Calculated properties

Formula	Case	Functional	Remark	Net Mo growth per cycle (100 °C) [atoms/nm²]	Net Mo growth per cycle (200 °C) [atoms/nm²]	Net Mo growth per cycle (400 °C) [atoms/nm²]
thermal ALD cycle MoO2I2 / purge / O2 / purge for Mo on Mo(321)	doses: 10 Pa for 2 s then 100 Pa for 10 s, with 5 s purges	a mean-field microkinetic model on rev-vdW-DF2 (worse than guessing on published processes)	this model missed its lab check; every site acts as a step edge in the model; saturation is unsure, as dense layers rebuild the surface; no growth of Mo, with solid MoO2 favoured; that may be false, as this functional puts deposition too far uphill	0.00	0.00	0.00